Computed values

- Bi2AuGeSe5 [P2/m], gap: own, wavelength: 589, thickness: 500: r2SCAN+rVV10 (with r2SCAN's spin-orbit coupling added) theoretical band gap indirectness with SOC (E_dir − Eg) 0.02 eV
- lead magnesium niobate [P-3m1, no. 164], gap: HSE06, wavelength: 589, thickness: 500: HSE06 (with PBE's spin-orbit coupling added) theoretical band gap indirectness with SOC (E_dir − Eg) 0.00 eV
- NaAgAs2S4 [P1, no. 1], gap: HSE06, wavelength: 589, thickness: 500: HSE06 (with PBE's spin-orbit coupling added) theoretical band gap indirectness with SOC (E_dir − Eg) 0.08 eV